perovskite BaZrO3 with 1 Mg for Zr and 2 Nb for Zr in 8 formula units, lowest arrangement found, stress-free, space group P4/m / r²SCAN+rVV10 (remark: not checked against measurements; its symmetry isn't settled) / average distance from Ba to its bonded neighbors 2.934 angstrom / shortest Ba–ligand distance 2.856 angstrom / effective coordination number (ECoN) of Ba 11.9 / maximum deviation of barium from its ideal crystallographic position 0.09 angstrom / average distance from Mg to its bonded neighbors 2.140 angstrom / shortest Mg–ligand distance 2.064 angstrom